Formula & Symmetry & Case & Functional & Remark & Result & experimental value \\
\hline
WAu$_7$ & I4/mmm, no. 139 & - & EAM (force field) & doubtful: it relaxed to a cell whose proportions differ from the given one's by over 8% & stiffness matrix element C44 44.98 GPa; ν$_H$ 0.420; longitudinal sound speed in the polycrystalline material 3.261 km/s; isotropic aggregate V$_S$ 1.208 km/s; Debye temperature Θ$_D$ from the average sound velocity 158.1 K & - \\
MnRu$_5$Si$_4$ & P4/mmm, no. 123 & - & PET-OMat-S (machine-learned potential) & not the ground state & stiffness matrix element C44 85.32 GPa; ν$_H$ 0.289; longitudinal sound speed in the polycrystalline material 6.516 km/s; isotropic aggregate V$_S$ 3.548 km/s; Debye temperature Θ$_D$ from the average sound velocity 503.7 K & - \\
USn3 & Pm-3m & - & GGA-PBEsol & not the ground state & stiffness matrix element C44 57.39 GPa; ν$_H$ 0.287; longitudinal sound speed in the polycrystalline material 3.608 km/s; isotropic aggregate V$_S$ 1.972 km/s; Debye temperature Θ$_D$ from the average sound velocity 228.8 K & Debye temperature 250 K (powder, Mössbauer lattice temperature at the Sn site, using bare 119Sn mass, 119Sn Mössbauer spectroscopy) \\
Be3HgS4 & P-43m & - & DFT-LDA & - & stiffness matrix element C44 50.04 GPa; ν$_H$ 0.304; longitudinal sound speed in the polycrystalline material 5.682 km/s; isotropic aggregate V$_S$ 3.016 km/s; Debye temperature Θ$_D$ from the average sound velocity 395.8 K & - \\
WRu$_3$NiSi$_5$ & P4mm, no. 99 & - & MACE-MPA-0 (machine-learned potential) & - & stiffness matrix element C44 65.73 GPa; ν$_H$ 0.371; longitudinal sound speed in the polycrystalline material 6.315 km/s; isotropic aggregate V$_S$ 2.856 km/s; Debye temperature Θ$_D$ from the average sound velocity 411.9 K & - \\
SrRh2Se6 & P-31m & - & MACE-MPA-0 (machine-learned potential) & - & stiffness matrix element C44 17.56 GPa; ν$_H$ 0.356; longitudinal sound speed in the polycrystalline material 3.686 km/s; isotropic aggregate V$_S$ 1.742 km/s; Debye temperature Θ$_D$ from the average sound velocity 201.9 K & - \\
Sc5PtAg4 & P4/mmm & - & r²SCAN & - & stiffness matrix element C44 47.62 GPa; ν$_H$ 0.323; longitudinal sound speed in the polycrystalline material 4.545 km/s; isotropic aggregate V$_S$ 2.322 km/s; Debye temperature Θ$_D$ from the average sound velocity 288.1 K & - \\
MgCdZnTe$_3$ & P6$_3$mc, no. 186 & - & MACE-MPA-0 (machine-learned potential) & - & stiffness matrix element C44 11.89 GPa; ν$_H$ 0.331; longitudinal sound speed in the polycrystalline material 3.442 km/s; isotropic aggregate V$_S$ 1.729 km/s; Debye temperature Θ$_D$ from the average sound velocity 178.5 K & - \\
BaMgAuSi$_2$ & I-4m2, no. 119 & - & MACE-MPA-0 (machine-learned potential) & - & stiffness matrix element C44 51.63 GPa; ν$_H$ 0.246; longitudinal sound speed in the polycrystalline material 4.377 km/s; isotropic aggregate V$_S$ 2.539 km/s; Debye temperature Θ$_D$ from the average sound velocity 297.7 K & - \\
RbRuF$_6$ (rubidium hexafluororuthenate(V)) & R-3m, no. 166 & - & r²SCAN & - & stiffness matrix element C44 4.20 GPa; maximum atom-resolved spin moment 2.186 Bohr magnetons; longitudinal sound speed in the polycrystalline material 2.940 km/s & - \\
Mg$_2$ScN & R-3m, no. 166 & - & DFT-LDA & - & stiffness matrix element C44 17.86 GPa; ν$_H$ 0.310; longitudinal sound speed in the polycrystalline material 6.369 km/s; isotropic aggregate V$_S$ 3.344 km/s; Debye temperature Θ$_D$ from the average sound velocity 434.7 K & - \\
Ta$_3$PdPt$_2$ & P4/mmm, no. 123 & - & MACE-MPA-0 (machine-learned potential) & - & stiffness matrix element C44 119.5 GPa; ν$_H$ 0.331; longitudinal sound speed in the polycrystalline material 4.615 km/s; isotropic aggregate V$_S$ 2.318 km/s; Debye temperature Θ$_D$ from the average sound velocity 304.9 K & - \\
IrCo$_3$Ni$_3$ & R3m, no. 160 & - & SevenNet-0 (machine-learned potential) & - & stiffness matrix element C44 61.91 GPa; ν$_H$ 0.366; longitudinal sound speed in the polycrystalline material 5.600 km/s; isotropic aggregate V$_S$ 2.574 km/s; Debye temperature Θ$_D$ from the average sound velocity 380.0 K & - \\
HgCoS$_2$ & R-3m, no. 166 & - & MACE-MPA-0 (machine-learned potential) & doubtful: it relaxed to a cell whose proportions differ from the given one's by over 8% & stiffness matrix element C44 8.34 GPa; ν$_H$ 0.354; longitudinal sound speed in the polycrystalline material 2.815 km/s; isotropic aggregate V$_S$ 1.338 km/s; Debye temperature Θ$_D$ from the average sound velocity 165.0 K & - \\
AgCo7 & P-6m2 & - & SevenNet-l3i5 (machine-learned potential) & - & stiffness matrix element C44 44.66 GPa; ν$_H$ 0.387; longitudinal sound speed in the polycrystalline material 5.176 km/s; isotropic aggregate V$_S$ 2.221 km/s; Debye temperature Θ$_D$ from the average sound velocity 326.4 K & - \\
V2InN & R3m & - & PET-OMAD-S (machine-learned potential) & - & stiffness matrix element C44 73.89 GPa; ν$_H$ 0.274; longitudinal sound speed in the polycrystalline material 5.673 km/s; isotropic aggregate V$_S$ 3.165 km/s; Debye temperature Θ$_D$ from the average sound velocity 447.9 K & - \\
Cd6S5Se & P31m & - & PET-OMat-S (machine-learned potential) & - & stiffness matrix element C44 14.94 GPa; ν$_H$ 0.352; longitudinal sound speed in the polycrystalline material 3.950 km/s; isotropic aggregate V$_S$ 1.886 km/s; Debye temperature Θ$_D$ from the average sound velocity 211.1 K & - \\
tetragonal CsAuBr2 & P4/nmm, tetragonal & - & PBEsol+D3(BJ) & - & stiffness matrix element C44 -0.47 GPa & - \\
Y$_3$Ni$_2$Zn$_3$ & P-62m, no. 189 & - & MACE-MPA-0 (machine-learned potential) & - & stiffness matrix element C44 40.32 GPa; ν$_H$ 0.328; longitudinal sound speed in the polycrystalline material 4.137 km/s; isotropic aggregate V$_S$ 2.093 km/s; Debye temperature Θ$_D$ from the average sound velocity 258.4 K & - \\
Mn2Au3 & I4/mmm & - & MACE-MPA-0 (machine-learned potential) & - & stiffness matrix element C44 54.59 GPa; ν$_H$ 0.376 & - \\
Ta$_5$V$_2$ & R-3m, no. 166 & - & PET-OMat-S (machine-learned potential) & - & stiffness matrix element C44 33.19 GPa; ν$_H$ 0.417; longitudinal sound speed in the polycrystalline material 3.978 km/s; isotropic aggregate V$_S$ 1.503 km/s; Debye temperature Θ$_D$ from the average sound velocity 197.5 K & - \\
YPt$_2$NiGa$_4$ & R-3m, no. 166 & - & SevenNet-l3i5 (machine-learned potential) & - & stiffness matrix element C44 19.99 GPa; ν$_H$ 0.419; longitudinal sound speed in the polycrystalline material 3.778 km/s; isotropic aggregate V$_S$ 1.413 km/s; Debye temperature Θ$_D$ from the average sound velocity 188.1 K & - \\
full-Heusler LuNi$_2$Sn & - & fixed UNi$_2$Sn cell & GGA-PBEsol & - & stiffness matrix element C44 35.65 GPa; maximum atom-resolved spin moment 0.000 Bohr magnetons; ν$_H$ 0.360; longitudinal sound speed in the polycrystalline material 3.925 km/s; isotropic aggregate V$_S$ 1.836 km/s; Debye temperature Θ$_D$ from the average sound velocity 243.1 K & - \\
CdCr$_2$GeO$_6$ & R3, no. 146 & - & r²SCAN & - & stiffness matrix element C44 94.94 GPa; maximum atom-resolved spin moment 2.621 Bohr magnetons; ν$_H$ 0.305; longitudinal sound speed in the polycrystalline material 7.385 km/s; isotropic aggregate V$_S$ 3.911 km/s; Debye temperature Θ$_D$ from the average sound velocity 596.3 K & - \\